Calculated properties

| Formula | Space group | System | Functional | Remark | Principal ¹⁷O hyperfine value (smallest in size) [MHz] | Principal ¹⁷O hyperfine value (middle in size) [MHz] | Principal ¹⁷O hyperfine value (largest in size) [MHz] | Core-polarization part of the isotropic ¹⁷O hyperfine coupling [MHz] |
|---|---|---|---|---|---|---|---|---|
| rutile titanium dioxide | - | Al substitutional on Ti paired with an O vacancy, charge 0, spin 1/2, about C1 symmetry, nucleus: O with 1 Al at 1.76 Å and 2 Ti at 1.84 to 2.01 Å, 2.01 Å from the atom with the most spin | HSE06 | - | 1.88 | 5.04 | 6.59 | -0.28 |
| corundum (alumina) | - | N substitutional on O paired with an O vacancy, charge +2, spin 1/2, about C1 symmetry, nucleus: O with 4 Al at 1.83 to 2.03 Å, 2.78 Å from the atom with the most spin | HSE06 | - | -3.97 | -4.01 | -20.0 | 4.08 |
| α-quartz silica | P3$_{2}$21, trigonal | Cu substitutional on Si, charge +1, spin 2, about C2 symmetry, nucleus: O with 2 Si at 1.61 to 1.62 Å, 4.01 Å from the atom with the most spin, mean of 2 alike | HSE06 | a lower, rearranged state exists | 1.35 | 1.52 | -3.22 | 1.26 |
| β-Ga2O3 | C2/m | interstitial N, charge 0, spin 1/2, about C1 symmetry, nucleus: O with 3 Ga at 1.83 to 1.94 Å, 2.88 Å from the atom with the most spin | HSE06 | - | -3.22 | -3.34 | -9.51 | 1.44 |
| monoclinic hafnium oxide | P2$_{1}$/c, monoclinic | Co in an interstitial position, charge +3, spin 1, about Ci symmetry, nucleus: O with 4 Hf at 2.15 to 2.27 Å, 2.58 Å from the atom with the most spin, mean of 2 alike | HSE06 | - | -4.75 | -4.78 | -15.9 | 2.63 |
| monoclinic IGZO | P2/m, monoclinic | Cr substitutional on Ga, Ga and Zn ordered in rows, charge +2, spin 1/2, about Cs symmetry, nucleus: O with 1 Cr at 1.80 Å and 3 In at 2.26 to 2.40 Å, 1.8 Å from the atom with the most spin | HSE06 | - | 8.01 | 9.13 | -16.8 | 1.80 |
| sinoite (disilicon dinitride oxide) | - | oxygen–silicon divacancy, charge -3, spin 1/2, about C1 symmetry, nucleus: O with 2 Si at 1.63 Å, 3.83 Å from the atom with the most spin | HSE06 | - | -4.52 | -4.60 | -5.83 | 0.18 |
| monoclinic zirconia | - | N in an interstitial position, charge +2, spin 1/2, about C1 symmetry, nucleus: O with 1 N at 1.36 Å and 3 Zr at 2.26 to 2.44 Å, 1.36 Å from the atom with the most spin | HSE06 | - | 6.82 | 9.30 | -60.0 | 16.3 |